With r2SCAN+U, we obtain for the (010) surface of γ-CoV2O6 (P-1) (ending in O (out of 3 O) over 2 O (out of 3 O) and V, from the bulk band edges) an ionisation energy of 7.5 eV.
With r2SCAN meta-GGA, we obtain for the (001) surface of Han blue (BaCuSi₄O₁₀) (a half-occupied layer of Ba termination above CuO₄, from the bulk band edges) an ionisation energy of 3.8 eV.
Calculations on the (001) surface of Hf₇ZrO₁₆ (P1) (2 O termination above 2 O, 2 Hf, 2 Hf, 2 O, 2 O, 2 O, 2 O and 2 Hf, from the bulk band edges) with r2SCAN meta-GGA yield an ionisation energy of 7.9 eV.
Calculations on the (101̄0) surface of DyCo(CN)₆ (P6₃/mmc) (2 N termination above Dy, from the bulk band edges) with HSE06 hybrid DFT (remark: 4f levels left out) yield an ionisation energy of 8.8 eV.